Simulation summary

crystal & space group & method & average volume per atom [A^3/atom] \\
\hline
Pd2Au8Ag & C2/m & PET-OMat-S (machine-learned potential) & 17.4 \\
Ca₄RhAg₃ & R3̄m, rhombohedral & PBEsol & 22.8 \\
Ni₆AlCu & C2/m, monoclinic & SevenNet-l3i5 (machine-learned potential) & 11.2 \\
NbAu₄ & I4/m, tetragonal & PBEsol & 17.0 \\
V₂Sn & I4/mmm, tetragonal & PBEsol & 15.4 \\
Ga2Al2B2AsP5 & C2 & PET-OMAD-S (machine-learned potential) & 17.4 \\
Mg4NbRh5 & P4/mmm & r2SCAN+D3(BJ) & 14.8 \\
Mg₅Zr₄ & I4/mmm, tetragonal & EAM (force field) & 21.9 \\
LiAgCdGeSe₃Te & P1, triclinic & PBEsol & 26.1 \\
Ga₂BN₂P & Imm2, orthorhombic & PBEsol & 11.5 \\
SrEuCa₁₂ & R3̄, rhombohedral & PBEsol & 40.8 \\
Ta₅MoIr₆ & Pm, monoclinic & MACE-MPA-0 (machine-learned potential) & 15.9 \\
Ba₂CaB₂Se₅S & P1, triclinic & r2SCAN & 27.1 \\
chalcopyrite-type ZnSnSb₂ & - & sX-LDA & 30.6 \\
Hf3ZrBi2P2 & P3m1 & r2SCAN & 21.4 \\
Ag₂Au₇Cu & Pm, monoclinic & EAM (force field) & 16.4 \\
Ag₃Cu & P4/nmm, tetragonal & MACE-MPA-0 (machine-learned potential) & 16.5 \\
ordered Fe₃Al₀.₅In₁.₅Si₃ & P1, triclinic & r2SCAN & 13.3 \\
Ag₂SnTiTe₄ & Fmm2, orthorhombic & r2SCAN & 33.5 \\
WGaSe₄ & C2/m, monoclinic & SG4 & 20.8 \\
Sb₂TeSeBr₂ & Pm, monoclinic & LDA & 29.8 \\
Mg₄RhNi & I422, tetragonal & MACE-MPA-0 (machine-learned potential) & 18.1 \\
Zr2Pd2Cu2GaIn & P-4m2 & PBEsol & 16.1 \\
Li₂AlPt₃Pd₆ & C2/m, monoclinic & r2SCAN-L & 14.7 \\
Sc₄RhPt₂Zn & R3̄m, rhombohedral & PBEsol & 17.2 \\
LaYNiCu & F-43m & PET-OMat-S (machine-learned potential) & 21.7 \\
YSc₃Al₄O₁₂ & Pm, monoclinic & r2SCAN & 9.5 \\
ordered Zn₀.₅Cd₂.₅BeS₂Te₂ & Cm, monoclinic & r2SCAN & 26.2 \\
ordered W₀.₅Mo₀.₅S₀.₅Te₁.₅ & Pm, monoclinic & rev-vdW-DF2 & 23.9 \\
Co2Si3 & P-3m1 & PBEsol & 11.6 \\
BaIrNiZn & R3m, rhombohedral & r2SCAN & 21.8 \\
InGe3 & I4/mmm & PET-MAD-S 1.6 (machine-learned potential) & 20.6 \\